triclinic NiTa₂F₁₂ (P1̄) / MS-PBEl / net magnetic moment μ 0.13 μB/atom
Mn3Pt2Fe3 (R-3m) / MS0 (remark: not the ground state; doubtful: the run may have ended in a false, metastable or unconverged electronic or spin state) / net magnetic moment μ 2.33 μB/atom
tetragonal TaMn₂Ga (P4/mmm), +3.6% biaxial strain in the (001) plane / PBEsol / net magnetic moment μ 0.49 μB/atom
orthorhombic FePdNi (Imm2) / r2SCAN / net magnetic moment μ 1.35 μB/atom
tetragonal Mn₂Ir₃Zn (P4/mmm), on the lattice of W2Ir3Zn / PBEsol / net magnetic moment μ 0.88 μB/atom
orthorhombic Na₂CuBr₄ (Cmmm) / PBEsol / net magnetic moment μ 0.14 μB/atom
Zr6TiV3Ag2 (Pmm2) / PBEsol (remark: doubtful) / net magnetic moment μ 0.03 μB/atom
tetragonal YMn₂C₂ (I4/mmm), spins ferromagnetic / LDA / net magnetic moment μ 0.00 μB/atom
tetragonal MnNi₆In (P4/mmm), on the lattice of MnPd6In / MS2 / net magnetic moment μ 0.92 μB/atom
hexagonal BaFe₄O₇ (P6₃/m), +0.75% uniaxial strain along [1-100] / r2SCAN (remark: not the ground state) / net magnetic moment μ 1.67 μB/atom
orthorhombic RuF₂I₂ (Cmmm) / MS-PBEl (remark: not the ground state) / net magnetic moment μ 0.20 μB/atom
orthorhombic CrPSiO (Pmc2₁), spins up-down-up-down / AM05 / net magnetic moment μ 0.00 μB/atom